crystal, symmetry, functional, theoretical least direct gap [eV]
Rb2La4O4Te3, I4/mmm, r²SCAN, 2.30
Mg5Tl2In12Si5As4P20, I-4, r²SCAN, 0.69